{"compound": "SrFrAs", "space_group": "P4/nmm, tetragonal", "method": "r²SCAN+rVV10", "elastic stiffness constant C11 [GPa]": 38.4, "elastic stiffness constant C12 [GPa]": 7.9, "elastic stiffness constant C13 [GPa]": 13.9, "elastic stiffness constant C33 [GPa]": 34.1, "elastic stiffness constant C44 [GPa]": 4.5, "elastic stiffness constant C66 [GPa]": 17.1}
{"compound": "In₂MgCu₂S₅", "space_group": "Cm, monoclinic", "method": "r2SCAN", "elastic stiffness constant C46 [GPa]": -6.3}
{"compound": "Al₃NiLa", "space_group": "Pnma, orthorhombic", "method": "r2SCAN", "elastic stiffness constant C44 [GPa]": 78.7, "elastic stiffness constant C55 [GPa]": 52.4, "elastic stiffness constant C66 [GPa]": 42.0}
{"compound": "C₁₈H₁₂O₁₄Y₂", "space_group": "P1̄, triclinic", "method": "r²SCAN+rVV10", "elastic stiffness constant C11 [GPa]": 53.1, "elastic stiffness constant C12 [GPa]": 27.9, "elastic stiffness constant C13 [GPa]": 30.7, "elastic stiffness constant C22 [GPa]": 59.3, "elastic stiffness constant C23 [GPa]": 29.6, "elastic stiffness constant C33 [GPa]": 94.8}
{"compound": "C₁₂H₃₂Se₂Si₄", "space_group": "P1̄, triclinic", "method": "r²SCAN+rVV10", "elastic stiffness constant C44 [GPa]": 7.1, "elastic stiffness constant C55 [GPa]": 2.0, "elastic stiffness constant C66 [GPa]": 4.6, "elastic stiffness constant C14 [GPa]": -0.5, "elastic stiffness constant C15 [GPa]": -0.7, "elastic stiffness constant C16 [GPa]": 1.3}
{"compound": "NH₄GdP₄O₁₂", "space_group": "C2/c, monoclinic", "method": "r2SCAN", "elastic stiffness constant C46 [GPa]": 5.8}
{"compound": "TaWB", "space_group": "Cmcm", "method": "r2SCAN", "elastic stiffness constant C44 [GPa]": 176, "elastic stiffness constant C55 [GPa]": 224, "elastic stiffness constant C66 [GPa]": 199}
{"compound": "Ruddlesden-Popper Ba2ZrO4", "space_group": "I4/mmm", "method": "r2SCAN", "elastic stiffness constant C11 [GPa]": 228, "elastic stiffness constant C12 [GPa]": 58.1, "elastic stiffness constant C13 [GPa]": 69.9, "elastic stiffness constant C33 [GPa]": 198, "elastic stiffness constant C44 [GPa]": 45.4, "elastic stiffness constant C66 [GPa]": 63.0}
{"compound": "LaSbS3", "space_group": "P21/c", "method": "r²SCAN+rVV10", "elastic stiffness constant C11 [GPa]": 37.1, "elastic stiffness constant C12 [GPa]": 20.8, "elastic stiffness constant C13 [GPa]": 17.9, "elastic stiffness constant C22 [GPa]": 80.8, "elastic stiffness constant C23 [GPa]": 24.9, "elastic stiffness constant C33 [GPa]": 46.0}
{"compound": "Ni₂TaTe₂", "space_group": "Pnma, orthorhombic", "method": "r²SCAN+rVV10", "elastic stiffness constant C11 [GPa]": 173, "elastic stiffness constant C12 [GPa]": 73.6, "elastic stiffness constant C13 [GPa]": 19.9, "elastic stiffness constant C22 [GPa]": 161, "elastic stiffness constant C23 [GPa]": 23.5, "elastic stiffness constant C33 [GPa]": 44.2}
{"compound": "CsCl-type TlCl", "method": "r²SCAN+rVV10", "elastic stiffness constant C11 [GPa]": 51.1, "elastic stiffness constant C12 [GPa]": 22.4, "elastic stiffness constant C44 [GPa]": 12.6, "expt.": "C11 40.3 GPa (single crystal), C12 15.5 GPa (cubic, single crystal, 298 K), C44 7.6 GPa (single crystal)"}
{"compound": "Ag₆LaCa₅", "space_group": "Cmmm, orthorhombic", "method": "r2SCAN", "elastic stiffness constant C11 [GPa]": 70.4, "elastic stiffness constant C12 [GPa]": 24.7, "elastic stiffness constant C13 [GPa]": 32.2, "elastic stiffness constant C22 [GPa]": 73.9, "elastic stiffness constant C23 [GPa]": 32.6, "elastic stiffness constant C33 [GPa]": 62.1}
{"compound": "MnZnTeO₆", "space_group": "P3̄1c, trigonal", "method": "r²SCAN+U", "elastic stiffness constant C11 [GPa]": 329, "elastic stiffness constant C12 [GPa]": 137, "elastic stiffness constant C13 [GPa]": 79.7, "elastic stiffness constant C33 [GPa]": 186, "elastic stiffness constant C44 [GPa]": 43.9, "elastic stiffness constant C15 [GPa]": -16.0}
{"compound": "InZnMg₆", "space_group": "P4/mmm, tetragonal", "method": "r2SCAN", "elastic stiffness constant C11 [GPa]": 68.1, "elastic stiffness constant C12 [GPa]": 33.5, "elastic stiffness constant C13 [GPa]": 35.0, "elastic stiffness constant C33 [GPa]": 65.1, "elastic stiffness constant C44 [GPa]": 27.0, "elastic stiffness constant C66 [GPa]": 27.5}
{"compound": "Y6C3Te2", "space_group": "C2/m", "method": "r2SCAN", "elastic stiffness constant C11 [GPa]": 151, "elastic stiffness constant C12 [GPa]": 46.9, "elastic stiffness constant C13 [GPa]": 40.7, "elastic stiffness constant C22 [GPa]": 152, "elastic stiffness constant C23 [GPa]": 41.3, "elastic stiffness constant C33 [GPa]": 133}
{"compound": "C12H24CuN10O8", "space_group": "P-1", "method": "r²SCAN+rVV10", "elastic stiffness constant C24 [GPa]": 22.1, "elastic stiffness constant C25 [GPa]": 1.8, "elastic stiffness constant C26 [GPa]": 0.7, "elastic stiffness constant C34 [GPa]": 26.2, "elastic stiffness constant C35 [GPa]": 3.0, "elastic stiffness constant C36 [GPa]": 0.9}